Calculated properties

Calculations on triclinic W3Co2Rh in P-1, #2 with DFT-r2SCAN yield a mean bond length at the Rh site for 12-fold coordination of 2.686 Å. With DFT-r2SCAN, we obtain for a neutral carbon interstitial defect (C_i) in cubic Ba4CaSn3O12 in Im-3m, #229 (pure-element reservoirs, 40-atom supercell) an E_f of -5.22 eV. Calculations on a neutral Se vacancy (site 1 of 6) in Mg3Cd5Se8 in Pm (32-atom cell) with DFT-r2SCAN yield an average outward breathing displacement of the defect's nearest neighbours of -0.316 Å and a largest host-atom relaxation distance of 0.705 Å. With DFT-PBEsol, we obtain for a neutral gold vacancy (V_Au) in hexagonal Ta4AuC2P in P-6m2, #187 (pure-element reservoirs, 32-atom supercell) an E_f of 2.50 eV. Calculations on a neutral In-on-Rh antisite in RhIn2 in I4/mcm (24-atom cell, Rh-rich) with DFT-PBEsol yield an E_f of 2.41 eV. Calculations on monoclinic CaAuInGa in C2/m, #12 with DFT-r2SCAN yield a ΔH_f of -0.64 eV atom⁻¹. With vdW-DF-C09, we obtain for a neutral cadmium-on-zinc antisite (Cd_Zn) in tetragonal CdZnO2 in P-4m2, #115 (pure-element reservoirs, 32-atom supercell) an E_f of 1.05 eV. With r²SCAN+rVV10, we obtain for orthorhombic Pb3TeO4I2 in Amm2, #38 a theoretical E_g (direct) of 2.484 eV.